## Sc₅Ga₃N₈ (scandium gallium nitride) in Cmmm
PET-OMat-S (machine-learned potential) results
bulk modulus B: 190 GPa

## FeCo2Ni in I-4m2
MEAM (force field) results
bulk modulus B: 207 GPa

## WO₃ (tungsten oxide) in R-3c, on the lattice of TeO3
r²SCAN results
bulk modulus B: 100 GPa
observed: unstrained WO3 (P21/c): bulk modulus 27 GPa

## intermetallic FeCu₃ in Cmcm
PET-OMat-S (machine-learned potential) results
remark: doubtful
bulk modulus B: 140 GPa

## CsNa₂Cl₃ (cesium sodium chloride) in P-3m1
LDA results
bulk modulus B: 26 GPa

## intermetallic HfZr₂Ag in P4/mmm
PET-MAD-S 1.6 (machine-learned potential) results
bulk modulus B: 89 GPa

## InScGe2O7 in C2
r²SCAN results
bulk modulus B: 151 GPa

## Cd₃ZnSe₄ (cadmium zinc selenide) in R3m
Stillinger-Weber (force field) results
bulk modulus B: 57 GPa

## D022 ZrAl3 in I4/mmm
SevenNet-0 (machine-learned potential) results
bulk modulus B: 111 GPa

## intermetallic WPt₄ in I4/m
SevenNet-l3i5 (machine-learned potential) results
bulk modulus B: 287 GPa

## In₄AlPSb₄ in R3m
PET-OMAD-S (machine-learned potential) results
bulk modulus B: 47 GPa

## Ta₄Cr₂C₃ (tantalum chromium carbide) in P3m1
PET-OMat-S (machine-learned potential) results
bulk modulus B: 227 GPa

## BaAg4Sn in F-43m
PBEsol results
bulk modulus B: 72 GPa

## intermetallic Sc₂RuIr in Fm-3m
rev-vdW-DF2 results
bulk modulus B: 166 GPa

## Mg₂ZnCdO₄ (magnesium zinc cadmium oxide) in C2/m
PBEsol results
bulk modulus B: 158 GPa

## C₂N₂O₆Se₂ in C2/c
rVV10 results
bulk modulus B: 16 GPa

## intermetallic Nb₃Cr in Immm
PBEsol results
bulk modulus B: 196 GPa

## Cr₄AgZnS₈ (chromium silver zinc sulfide) in F-43m
PBEsol results
bulk modulus B: 98 GPa

## Mo₂CrTaN₄ (molybdenum chromium tantalum nitride) in P-3m1
r²SCAN results
bulk modulus B: 360 GPa

## CaLiSeF in P4/nmm
PET-MAD-S 1.6 (machine-learned potential) results
bulk modulus B: 51 GPa

## Nb₃Pt₃Ge₂Si in P-62m
PET-OMat-S (machine-learned potential) results
bulk modulus B: 200 GPa

## Pt₅Ni₂Si₂Ge₂ in P3m1
PET-OMat-S (machine-learned potential) results
bulk modulus B: 164 GPa

## LiCd₂InTe₄ (lithium cadmium indium telluride) in I-42m
r²SCAN results
bulk modulus B: 33 GPa

## intermetallic MnCo₅Ga₂ in I4/mmm
PET-OMat-S (machine-learned potential) results
bulk modulus B: 161 GPa

## Pt9AuSn2 in P4/mmm
PBEsol results
bulk modulus B: 237 GPa

## CuHgInTe₃ (copper mercury indium telluride) in Cm
LDA results
bulk modulus B: 52 GPa

## intermetallic TaFe₂Al in P4/mmm
HSE06 results
bulk modulus B: 224 GPa

## CaPbSeO₆ in P312
PBEsol results
bulk modulus B: 98 GPa

## intermetallic Sc₅IrIn₄ in P4/mmm
MACE-MPA-0 (machine-learned potential) results
bulk modulus B: 71 GPa

## intermetallic FePt₃Ni₁₂ in P4/mmm
EAM (force field) results
bulk modulus B: 197 GPa

## Sc₂MoO₆ (scandium molybdenum oxide) in I-42m
PBEsol results
bulk modulus B: 157 GPa

## chalcopyrite CuInTe₂
PET-MAD-S 1.6 (machine-learned potential) results
bulk modulus B: 47 GPa
observed: bulk modulus 45.4 GPa (chalcopyrite)